DFT results

a free-standing (010) film of 6 cation layers cut from polar orthorhombic (Pca21) Hf0.5Zr0.5O2, polar axis c, Hf and Zr in alternate planes, with 2 × (O replaced by 2 F) on each face per 27 Å² cell / r2SCAN+rVV10 (remark: not checked against measurements) / energy of the crystal that it was cut from relative to the bulk monoclinic (P21/c) phase 38.7 meV per cation
TaC (Fm-3m), interstitial O, most stable site, O next to 1 C / DFT (r2SCAN) / Bader charge of O -1.31 e / Bader volume of O 7.8 Å³
zinc-blende GaAs (F-43m), vacancy of Ga, charge 0, spin 3/2, about C3v symmetry, nucleus: Ga with 4 As at 2.45 to 2.47 Å, 2.46 Å from the atom with the most spin, mean of 3 alike / PBEsol on HSE06 geometries (remark: not a gapped ground state in this method) / net spin on the atom (in its Voronoi cell) 0.025 electrons
one Sr atom on defect-free freestanding single-layer 1T-PtSe$_{2}$, where it lands / r2SCAN+rVV10 (remark: this method missed its lab check) / distance from the sheet's mid-plane 2.99 Å
vapor-phase elimination of atomic F from MoF$_{5}$Cl to give MoF$_{4}$Cl / PBE0-D3(BJ)//ωB97X-D3(BJ) (remark: not checked against measurements) / bond dissociation energy at 0 K 3.30 eV
a-InGaZnO$_{4}$ functionalized with OH at 6.9 groups/nm², surface O atom (bonded to Zn and Ga, and to C of the adsorbate; 0.4 Å below the adsorbate-free surface's top heavy atom) beside intact adsorbed hexafluoroacetylacetone (enol), coverage 0.86 per nm² / r2SCAN+rVV10 (remark: one small patch, and a learned potential made the glass; the surface is metastable, as it has a lower form; at best metastable, as a reacted form is lower; a bond of the surface opens) / bond length O-Zn 1.95 Å / bond length O-Ga 2.03 Å / bond length O-C (to the adsorbate) 1.42 Å
hydroxylated ($\bar{1}$11) surface of monoclinic HfO$_{2}$ with 2.3 terminal OH/nm² and 2.3 bridging OH/nm², band of the bend of OH bonded to two Hf (mixed with the Hf-O stretch of OH bonded to two Hf; the 3rd highest in wavenumber of 3 such; one mode per cell) at the reacting site before the step O-HfCl3* + H2O → O-HfCl2(OH)* + HCl (earlier: HfCl4 binds at O-H and loses Cl as HCl), 1.3 nm² cell / r2SCAN+rVV10 (remark: such values missed their lab check in r2SCAN+rVV10) / harmonic wavenumber 490 cm-1 / harmonic wavenumber with D in place of H 384 cm-1
4H-SiC (P63mc), As on C's site, 4H polytype, hexagonal (h) C site, charge +1, no free-carrier scattering, averaged over directions / PBEsol (partly with r2SCAN force constants) + T-matrix and Boltzmann transport (remark: the same calculation in r2SCAN missed its lab check on dopants that give free carriers; the defect's scattering is probably a little low) / threshold defect concentration (lowering the lattice thermal conductivity at 300 K by 10%) 2e+18 cm⁻³ / threshold defect concentration (lowering the lattice thermal conductivity at 300 K by 50%) 5.3e+19 cm⁻³